First-principles data

When Ti2PdPt [Cmmm] is calculated with r2SCAN, the V/N is 15.4 Å³/atom.

When CsK₂Yb(PO₄)₂ [P3̄m1] is calculated with HSE06, the computed energy gap is 4.40 eV.

We ran r2SCAN on Na₅Au₃ [I4/mcm] and found that its closest Au–Au contact distance is 2.73 Å, its closest Na–Na contact distance is 2.73 Å and its Na–Au nearest-neighbor distance is 2.99 Å.

When MnFe₂Ge₂ [Pmma] is calculated with r2SCAN, the ΔEf is -0.05 eV per atom.

We ran r2SCAN on SrTaO₂N [Pc] and found that its ΔEf is -2.68 eV per atom.

When ZnSeO₄ [Pnma] is calculated with r2SCAN shifted to the HSE06 gap, the static refractive index n(0) is 1.80, the ion-clamped dielectric constant is 3.24, the refractive index at 589 nm is 1.83, the zero-frequency electronic birefringence Δn(0) is 0.027, the Δn at 589 nm is 0.026 and the reciprocal dispersive power is 45.

When RhTi₃Te₆ [R3̄] is calculated with r2SCAN, the Fermi-level DOS including spin-orbit effects is 0.55 per eV per atom.

When Bi₃SbAs₄ [Pm3̄m] is calculated with r2SCAN+rVV10, the Drude plasma energy ħΩ_p is 2.58 eV, the √⟨v_F²⟩ is 7.65 ×10⁵ m/s and the ρ·λ is 63.4 ×10⁻¹⁶ Ω m².

We ran r2SCAN on Ce₅Sm₃N₈ [R3̄m] and found that its Ce–N nearest-neighbor distance is 2.51 Å and its Sm–N nearest-neighbor distance is 2.55 Å.

When MgZr₃ [Pmmn] is calculated with r2SCAN, the mean Bader atomic volume of magnesium is 6.9 Å^3 and the mean Bader atomic volume of zirconium is 28.0 Å^3.

When C₁₃H₁₄N₂O₆S [P1̄] is calculated with r2SCAN+rVV10, the ΔEf is -0.41 eV per atom.

We ran r2SCAN on UTeF [P6̄m2] and found that its net magnetization is 1.00 μB/atom.

We ran r2SCAN+rVV10 on La8As3P4 [C2/m] and found that its Drude plasma energy ħΩ_p is 2.32 eV, its √⟨v_F²⟩ is 3.95 ×10⁵ m/s, its ρ·λ is 39.5 ×10⁻¹⁶ Ω m², its minimum plasma energy ħω_p is 2.28 eV, its ħω_p (max) is 2.36 eV and its product of bulk resistivity and mean free path (ρ0λ) along the optimal axis is 38.2 ×10⁻¹⁶ Ω m².

When La₂RuIr₃Si₄ [P4̄m2] is calculated with r2SCAN, the L* value is 75, the a* value is 0.00, the CIELAB b* is 2 and the CIELAB chroma is 2.

When Cs2Rb3AgCl6 [C2/m] is calculated with r2SCAN+rVV10 shifted to the HSE06 gap, the RI at 589 nm (along b) is 1.61, the n (λ = 589 nm, E at 54° to a) is 1.61 and the principal index of refraction at λ = 589 nm with vibration direction 35° from c is 1.64.

When AlHf₃N₂ [P6₃/mmc] is calculated with r2SCAN, the L* value is 83, the a* value is -2, the CIELAB b* is 9 and the CIELAB chroma is 9.

When LaZnInSe₃ [Cmcm] is calculated with r2SCAN+rVV10, the EFG tensor eigenvalue Vzz for La is 5.05 ×10²¹ V/m², the asymmetry parameter η of the La EFG tensor is 0.05, the La NQCC (absolute value) is 25.2 MHz, the highest nuclear quadrupole resonance frequency of lanthanum is 5.39 MHz, the EFG tensor eigenvalue Vzz for Zn is -3.43 ×10²¹ V/m² and the asymmetry parameter η of the Zn EFG tensor is 0.14.

We ran r2SCAN+U on Mn₂In₂O₇ [Fd3̄m] and found that its magnetic polarization J is 0.61 T.

When BiMg₂RhO₆ [R3] is calculated with r2SCAN, the E_hull is 63 meV per atom, the energy of cohesion is 4.57 eV per atom, the D_calc is 6.73 g/cm³ and the ΔEf with SOC is -1.710 eV per atom.

We ran r2SCAN+rVV10 shifted to the HSE06 gap on K₄N₂Br₃ [C2/c] and found that its computed offset of the absorption onset above the band gap is 0.03 eV, its direct optical absorption onset E_onset at 10 μm⁻¹ is 6.52 eV, its α_direct at λ = 589 nm is 0.24 per μm and its photovoltaic efficiency limit of a 0.5 μm film from direct optical transitions is 4.5 %.

When MgAu₆In [Amm2] is calculated with r2SCAN, the N(EF) is 0.30 per eV per atom.

We ran HSE06 on TeSe2 [P21] and found that its computed smallest direct gap is 1.66 eV, its computed Eg^SOC is 1.26 eV and its computed direct band gap with SOC is 1.56 eV.

When VNiZn [I4mm] is calculated with r2SCAN, the N(EF) is 0.73 per eV per atom.

We ran r2SCAN on Sr5In2Al3Sn [P-6m2] and found that its modulus of rigidity is 21.4 GPa, its tensile modulus is 54.0 GPa, its negative ratio of transverse to axial strain is 0.26, its D_calc is 4.36 g/cm³, its bulk modulus (K) is 37.5 GPa and its universal anisotropic index is 0.00.

We ran r2SCAN+rVV10 on La₄Ir₂Ag [R3̄m] and found that its Drude plasma energy ħΩ_p is 2.97 eV, its √⟨v_F²⟩ is 3.80 ×10⁵ m/s, its ρ·λ is 23.6 ×10⁻¹⁶ Ω m², its minimum plasma energy ħω_p is 2.72 eV, its ħω_p (max) is 3.08 eV and its product of bulk resistivity and mean free path (ρ0λ) along the optimal axis is 23.2 ×10⁻¹⁶ Ω m².

When Ca₂AuSn₂ [C2/m] is calculated with r2SCAN, the L* value is 76, the a* value is 2, the CIELAB b* is -3 and the CIELAB chroma is 3.

When BaEuH₂Br₂ [P4mm] is calculated with r2SCAN, the number of electrons in occupied 5p states per Ba atom is 5.9, the VBM-referenced center of mass of the occupied Ba 5p partial DOS is -14.17 eV, the number of electrons in occupied 5d states per Eu atom is 1.2, the number of electrons in occupied 4f states per Eu atom is 7.0, the VBM-referenced center of mass of the occupied Eu 4f partial DOS is -0.05 eV and the number of electrons in occupied 1s states per H atom is 1.4.

We ran r2SCAN on Pd6CuAg2 [C2/m] and found that its unscreened Drude ħω_p is 4.06 eV, its lowest bare plasma energy over all polarisations is 3.37 eV, its plasmonic quality factor −ε1/ε2 at 633 nm is 0.56, its αs (opaque sample) is 33 %, its visible light transmission (VLT) through a 10 nm film is 25 % and its width of the photon-energy range with hyperbolic dispersion is 0.00 eV.

We ran r2SCAN+U+rVV10 shifted to the HSE06 gap on K₂MnBr₄Cl₂ [I4/mmm] and found that its n(E ⊥ c) at 589 nm is 3.26 and its real part of the refractive index for E ∥ c at 589 nm is 2.71.

We ran r2SCAN on YNiRh [Imma] and found that its imaginary part of the dielectric constant due to interband transitions at 0.5 eV is 59, its imaginary part of the dielectric constant due to interband transitions at 0.75 eV is 55, its imaginary part of the dielectric constant due to interband transitions at 1 eV is 55, its imaginary part of the dielectric constant due to interband transitions at 1.25 eV is 43, its imaginary part of the dielectric constant due to interband transitions at 1.5 eV is 27 and its imaginary part of the dielectric constant due to interband transitions at 2 eV is 23.

We ran HSE06 on Rb2CeScS4 [P2/m] and found that its computed smallest direct gap is 2.55 eV.

We ran r2SCAN+rVV10 on C12H10Cl2N2 [P-1] and found that its C44 is 3.6 GPa, its C55 is 10.1 GPa, its C66 is 5.3 GPa, its C14 is 0.7 GPa, its C15 is 2.0 GPa and its C16 is -4.0 GPa.